Within PBE+D3(BJ), ZnSnO₃ (R32, No. 155) is found to have a lowest optical phonon at the zone centre (negative if imaginary) of 90.52 cm⁻¹.
Within PET-OMat-S (machine-learned potential), hexagonal MoP ((0001) plane strained biaxially by +1.2%) is found to have a lowest optical phonon at the zone centre (negative if imaginary) of 358.7 cm⁻¹.
Within GGA-PBE, ZnTe ((110) plane strained biaxially by -2%) is found to have a lowest optical phonon at the zone centre (negative if imaginary) of 172.4 cm⁻¹.
Within GGA-PBEsol, VCoSi (F-43m, No. 216) ([001] axis strained uniaxially by +3%) is found to have a lowest optical phonon at the zone centre (negative if imaginary) of 281.9 cm⁻¹.